First-principles data

When chalcopyrite LiInTe2 is calculated with DD-r²SCANH with spin-orbit coupling, the bandgap difference (lowest direct − fundamental, DD-r2SCANH) is 0.00 eV.

We ran r2SCAN on orthorhombic SrZn in Pnma and found that its volume per atom is 31.4 Å^3/atom.

We ran r2SCAN on the (013) orthorhombic Sc2SbS surface in Pnma (remark: on (013), N next to Sc, H to Sb and Sc) and found that its r2SCAN activation energy for dissociation of adsorbed NH3 is 0.93 eV and its r2SCAN saddle-point energy for NH3 dissociation is -0.241 eV.

We ran HSE06 on HoCuTeS in P3m1 (remark: 4f levels left out) and found that its calculated smallest direct band-gap energy E_g,dir is 2.57 eV.

We ran r2SCAN on hexagonal Mn2Co3Si in P63/mmc and found that its ΔH_f is -0.27 eV atom⁻¹.

We ran NEVPT2 on alpha-MgSO4 and found that its Ni²⁺ ³A_2 → ³T_2 transition energy is 0.824 eV, its E(³T_1(F)) of Ni²⁺ is 1.45 eV and its Ni²⁺ ³T_1(P) band position is 3.13 eV.

When V3O5 in P2/c is calculated with HSE06, the calculated smallest direct band-gap energy E_g,dir is 2.03 eV, the density ρ is 4.73 g/cm3 and the energy relative to competing phases is -9 meV atom⁻¹. Experiment gives it an optical gap of 0.62 eV (semiconducting low-temperature phase, single crystal, 296 K, direct-transition plot, approximate, reflectance) and a density of 4.72 g/cm³ (low-temperature phase, 298 K, calculated from X-ray cell).

When the (0001) rhombohedral Ca2Al3Ge surface in R-3m is calculated with r2SCAN, the E_ads(O) from r2SCAN is -1.95 eV.

We ran r2SCAN on La2Ir3Al in R-3m and found that its modulus of rigidity is 51 GPa and its Young's modulus is 138 GPa.

When alpha-Bi2Se3 is calculated with the RPA on parting layers (on PBEsol's orbitals, with r²SCAN+D4's spacing and relaxation), the ACFDT-RPA exfoliation energy E_exf is 18.5 meV Å⁻².

We ran HSE06 on cubic NaBC4N4 in Fd-3m and found that its calculated bandgap is 8.27 eV.

When tetragonal BaZnPF in P4/nmm is calculated with r2SCAN (remark: no self-trapped carrier was found), the E_ST(h⁺) is 0.00 eV.